Simulation summary

an O vacancy in the interfacial region of orthorhombic HfO2(100) on amorphous SiO2 (1.8 Å into the orthorhombic HfO2 from interface 1, total charge 0, reaction: the O vacancy + H2 → 2 H on its cations) was studied in HSE06 hybrid DFT (remark: one path at one site in one model; an end point may not be fully relaxed; the path dips below its end; not checked against measurements), where its EFS − EIS equals -1.13 eV.
A Ga atom (bonded to 5 O; to 4 O without the defect; 2.79 Å from the defect) at interstitial H (charge -1; as a hydroxyl; nearest metals Ga at 2.4 Å, Ga at 2.6 Å, Ga at 2.7 Å, Ga at 2.7 Å and Ga at 2.8 Å) in In-Ga-O in the amorphous phase (In:Ga at. ratio 1:5) was studied in r2SCAN meta-GGA (remark: not checked against measurements; a learned potential made the glass; metals trap two of the electrons, and in HSE06 such forms are almost never as stable as charge +1; without the cell's charged background, about 0.2 eV higher per unit of positive charge; with the core hole its sign may differ), where its initial-state ΔBE(Ga 1s) vs. the Ga mean in the defect-free film equals 0.15 eV and its initial-state Ga 1s core-level binding energy shift relative to the same atom in the defect-free structure equals 0.14 eV.
an O vacancy near the interface of SiO2 on Si(001) (model 3) (5.6 Å into the amorphous SiO2 from interface 1) was studied in HSE06 hybrid DFT (remark: one site in one model; one charge is only metastable; includes a wider rearrangement of the stack; this method missed its lab check), where its trap energy ET − EV for the +2/+1 transition, referenced to the Si valence band equals 1.21 eV, its trap energy ET − EV for the +2/0 transition, referenced to the Si valence band equals -0.24 eV and its trap energy ET − EV for the +1/0 transition, referenced to the Si valence band equals -1.68 eV.
A Ga atom (bonded to 4 O; 3.51 Å from the defect) at an O vacancy with one H 2.5 Å away (charge -1; as H on metal; the missing O was bonded to 4 In; the metals nearest to the vacant site are In at 1.9 Å, In at 2.0 Å, In at 2.5 Å, In at 2.7 Å and Ga at 3.6 Å) in amorphous InGaZnO4 of low density (5.53 g/cm³) was studied in LAK on r2SCAN geometries (remark: such values missed their lab check; a learned potential made the glass; metals trap two of the electrons, and in HSE06 such forms are almost never as stable as charge +1; includes a lasting rearrangement of the glass), where its gallium-71 quadrupolar coupling C_Q equals -12.0 MHz.
Within r2SCAN ΔSCF on r2SCAN+rVV10 geometries, a W atom (in F5W; bonded to 5 F, and to O of the surface) of the adsorbed product of the step O-H* + WF6 → O-WF5* + HF on OH- and H-passivated Ge(100)-2×1 (one of each per dimer, OH lining one side of the row and H the other) (adsorbed at an areal density of 0.78/nm²) (remark: not checked against measurements; the product may have lower forms; less sure, as electrons probably drifted into a level that the hole pulls down; less sure for a transition metal in a compound) is found to have a XPS chemical shift of W 4f7/2 vs. W bonded to 6 F in WF6(g) of -5.19 eV and a W 4f7/2 core-level shift minus its initial-state part, relative to W bonded to 6 F in gas-phase WF6 of -3.52 eV.
the reaction 3 MoO2Br2(g) + 8 HCOOH(g) → Mo(s) + 2 MoOBr3(g) + 8 CO2(g) + 4 H2(g) + 4 H2O(g) was studied in optB88-vdW//rev-vdW-DF2 (remark: this method missed its lab check, putting depositions too far uphill), where its reaction energy without zero-point or thermal corrections equals 0.59 eV, its reaction Gibbs energy at 200 °C with all gaseous species at partial pressures of 1 bar equals -4.28 eV, its reaction Gibbs energy at 300 °C with all gaseous species at partial pressures of 1 bar equals -5.13 eV and its reaction Gibbs energy at 400 °C with all gaseous species at partial pressures of 1 bar equals -5.99 eV.
one O atom on suspended monolayer graphene with a mono-F-terminated V6 vacancy (6 terminated rim atoms) was studied in RPBE-D3(0) on r2SCAN+rVV10 geometries (remark: r2SCAN+rVV10 missed the one such barrier measured; partly strain, at r2SCAN+rVV10's lattice constant), where its ETS for permeation (relative to the free atom) equals -1.83 eV, its energy at the through-sheet transition state with respect to half an O2 molecule equals 1.05 eV and its TS energy for passing through the layer relative to the pristine-layer adatom equals -0.02 eV.
the product complex of the gas-phase protolysis RuCp2 + CH3SH → Ru(CH3S)Cp + CpH (spin-zero state) was studied in ωB97X-D3(BJ), where its distance between the Ru and C atoms whose bond is broken in the reaction equals 2.12 Å, its Ru-C MBO (bond broken on reaction) equals 2.42, its distance between the H and S atoms whose bond is broken in the reaction equals 2.49 Å, its H-S MBO (bond broken on reaction) equals 0.00, its distance between the Ru and S atoms that become bonded in the reaction equals 2.39 Å and its Mayer bond index of the Ru-S bond that the reaction creates equals 0.87.
A Zn atom (bonded to 4 O; to 5 O without the defect; 2.36 Å from the defect) at an O vacancy (charge 0; the missing O was bonded to 4 Zn; nearest metals Zn at 1.5 Å, Zn at 1.7 Å, Zn at 2.4 Å, Zn at 2.9 Å and Zn at 3.0 Å) in Ga-Zn-O in the amorphous phase (Ga:Zn at. ratio 1:5) was studied in r2SCAN meta-GGA (remark: such values missed their lab check; a learned potential made the glass; includes a lasting rearrangement of the glass), where its ⁶⁷Zn NQCC (C_Q) equals -22.9 MHz and its quadrupolar asymmetry parameter ηQ equals 0.53.
Within ωB97X-D3(BJ), the gas-phase ligand exchange Ru(dmpd)2 + AlCl3 → Ru(dmpd)Cl + Al(dmpd)Cl2 (dmpd: 2,4-dimethylpentadienyl) is found to have a Ru–C bond distance (reacting bond, first reactant) of 2.15 Å, a Mayer bond order of the reacting Ru-C bond in the first reactant of 2.79, a first reactant's Hirshfeld charge on ruthenium of 0.38 e, a second reactant's reacting Al–Cl bond length of 2.07 Å, a MBO(Al–Cl) for the reacting bond in the second reactant of 1.27 and an Al Hirshfeld charge (reactant 2) of 0.54 e.
interstitial O near the monoclinic ZrO2(001)/amorphous SiO2 interface (4.1 Å inside a-SiO2 from interface 1, Si coordination number 2 (q = 0) and 2 (q = -2)) was studied in HSE06 hybrid DFT (remark: one site in one model; the defect moves or rebonds away from this site), where its total spin magnetisation in charge state -1 equals 1 μ_B, its shortest bond length of the O atom, to Si, charge state -1 equals 1.597 Å, its atomic charge of O in the intrinsic atomic orbital basis, charge state -1 equals -0.93 e and its Hirshfeld spin moment of the O atom carrying the most spin, charge state -1 equals 0.83 μ_B.
One triplet O2 molecule in glassy TiSi2O6 (static geometry at the minimum-energy site of one simulation cell, centre 3.2 Å from the closest atom of the guest-free glass, closest contact O···Ti = 2.95 Å) was studied in r2SCAN+rVV10 (remark: a learned potential made the glass; bonds of the glass change; the search can miss sites where the gas takes an electron or reacts), where its ω_harm of the guest (highest mode, fixed host) equals 1630 cm⁻¹, its 2nd highest harmonic eigenfrequency of the guest with the glass immobilised equals 110 cm⁻¹, its 3rd highest guest harmonic frequency in the frozen-host approximation equals 80 cm⁻¹, its 4th highest harmonic vibrational wavenumber of the guest in the rigid glass equals 60 cm⁻¹, its 5th highest harmonic vibrational wavenumber of the guest in the rigid glass equals 40 cm⁻¹ and its 6th highest harmonic vibrational wavenumber of the guest in the rigid glass equals 30 cm⁻¹.
An In_Hf-N_O pair in monoclinic HfO2 (lowest-energy configuration for each charge state) was studied in HSE06 hybrid DFT (remark: the supercell may bias an open shell's anisotropy; not checked against measurements), where its hydrostatic strain-induced shift in formation energy for charge state q = +1 at ΔV/V = -1.5%, with EF at the valence band maximum equals 101 meV, its hydrostatic strain-induced shift in formation energy for charge state q = +1 at ΔV/V = +1.5%, with EF at the valence band maximum equals -102 meV, its formation enthalpy change of the defect in charge state +1 with -2% equibiaxial strain in the (001) plane, Fermi energy at the valence-band edge equals 122 meV, its formation enthalpy change of the defect in charge state +1 with +2% equibiaxial strain in the (001) plane, Fermi energy at the valence-band edge equals -210 meV, its change in defect formation energy at -1% strain under uniaxial stress along [100], charge state +1, Fermi level at the VBM equals 34 meV and its change in defect formation energy at +1% strain under uniaxial stress along [100], charge state +1, Fermi level at the VBM equals -36 meV.
Within LAK on r2SCAN geometries, an O atom (neighbours Ga at 1.80 Å (which has 4 O), In at 2.05 Å (5 O), Zn at 2.08 Å (5 O); 2.51 Å from the defect) at an O vacancy holding two H (charge 0; as two H on metals; the missing O was bonded to 1 Ga and 3 Zn; nearest metals Zn at 1.9 Å, Zn at 2.0 Å, Zn at 2.5 Å, Ga at 3.2 Å and Zn at 3.3 Å) in a-InGaZnO (In:Ga:Zn = 2:1:3) (remark: such values missed their lab check; a learned potential made the glass) is found to have a ¹⁷O C_Q of 3.94 MHz and a quadrupolar asymmetry parameter ηQ of 0.76.
Within r2SCAN meta-GGA, P-doped wurtzite GaN (2.08% anion substitution) (Ga48PN47 periodic cell, no epitaxial constraint, relaxed lattice) (remark: the same calculation in r2SCAN+rVV10 missed its lab check) is found to have an optical dielectric constant normal to the c-axis of 5.50 and a high-frequency dielectric constant parallel to the c axis of 5.67.
Within HSE06 ΔSCF on r2SCAN geometries, an O atom (neighbours Zn at 1.89 Å (which has 4 O), Zn at 1.92 Å (4 O), Zn at 2.04 Å (3 O), Zn at 2.10 Å (4 O); 2.46 Å from the defect) at an O vacancy holding one H (charge -1; as H on metal; the missing O was bonded to 4 Zn; nearest metals Zn at 1.6 Å, Zn at 1.6 Å, Zn at 1.8 Å, Zn at 2.1 Å and Zn at 3.3 Å) in In-Zn-O in the amorphous phase (In:Zn at. ratio 1:2) (remark: not checked against measurements; a learned potential made the glass; it may ionize in a larger cell; metals trap two of the electrons, and in HSE06 such forms are almost never as stable as charge +1; without the cell's charged background, about 0.2 eV higher per unit of positive charge) is found to have a XPS chemical shift ΔEb of the O 1s level relative to its mean in the defect-free film of -0.16 eV.